First-principles data

We ran HSEsol on ThOS (P4/nmm, No. 129) and found that its E_form is -3.32 eV atom⁻¹. We ran rev-vdW-DF2 on Yb₂CdS₄ (Fd3̄m, No. 227) and found that its lattice parameter along the a axis is 11.115 Å. In the lab, it shows a = 11.04 Å (spinel).